We ran r2SCAN+U+rVV10 on KMnBr3 in Pnma and found that its 11 component of the elastic stiffness tensor in Voigt notation is 31.9 GPa, its 12 component of the elastic stiffness tensor in Voigt notation is 18.3 GPa, its 13 component of the elastic stiffness tensor in Voigt notation is 18.6 GPa, its 22 component of the elastic stiffness tensor in Voigt notation is 47.9 GPa, its 23 component of the elastic stiffness tensor in Voigt notation is 15.6 GPa and its 33 component of the elastic stiffness tensor in Voigt notation is 39.7 GPa.
When NbCoPt2 in #123 is calculated with DFT-r2SCAN, the Drude plasma frequency is 3.85 eV, the root-mean-square Fermi velocity is 4.05 ×10⁵ m/s, the ρλ is 14.5 ×10⁻¹⁶ Ω m², the smallest principal plasma frequency is 3.81 eV, the maximum plasma frequency is 3.86 eV and the resistivity × MFP along the best axis is 14.5 ×10⁻¹⁶ Ω m².
We ran DFT-r2SCAN on CaPd8Ga4 in #139 and found that its reflectance at a wavelength of 450 nm is 54 %, its reflectance at a wavelength of 550 nm is 55 %, its reflectance at a wavelength of 633 nm is 58 % and its reflectance at a wavelength of 650 nm is 60 %.
We ran DFT-r2SCAN on GeP4 in #14 and found that its interband contribution to ε2 at 3 eV is 18 and its interband contribution to ε2 at 5 eV is 13.
When Ni3PtGa4 in R3 is calculated with DFT-r2SCAN, the interband contribution to ε2 at 3 eV is 15 and the interband contribution to ε2 at 5 eV is 12.
We ran DFT-r2SCAN on Th4CSe3 in Cmmm and found that its DOS(EF) (with SOC) is 0.65 per eV per atom.
When LaMnSb3 in Pbcm is calculated with r2SCAN+rVV10, the Mn magnetic moment is 3.64 μB.
When CuZnF5 in #14 is calculated with DFT-r2SCAN, the electron effective mass m* is 5.30 mₑ.
We ran DFT-r2SCAN on TiCu4Zn5 in #123 and found that its average Bader charge of Ti is 1.03 e, its average Bader charge of Cu is -0.18 e and its average Bader charge of Zn is -0.06 e.
When Dy6FeSb2 in #189 is calculated with r2SCAN+rVV10, the dysprosium 5d density of states at the Fermi energy per eV per dysprosium atom is 0.91, the iron 3d density of states at the Fermi energy per eV per iron atom is 0.47, the antimony 5s density of states at the Fermi energy per eV per antimony atom is 0.011 and the antimony 5p density of states at the Fermi energy per eV per antimony atom is 0.13.
When C4H10O3S in #14 is calculated with r2SCAN+rVV10 shifted to the HSE06 gap, the direct absorption onset at α = 1 μm⁻¹ is 6.35 eV, the calculated onset–gap separation (E_onset − E_gap) is 0.27 eV, the direct absorption onset at α = 10 μm⁻¹ is 7.13 eV, the direct optical absorption coefficient α at λ = 589 nm is 0.00 per μm and the ideal solar cell efficiency for a 0.5 μm thick absorber with direct absorption only is 0.0 %.
We ran r2SCAN+rVV10 on ZrPTe in #129 and found that its average Bader charge of Zr is 1.71 e, its average Bader charge of P is -0.79 e and its average Bader charge of Te is -0.91 e.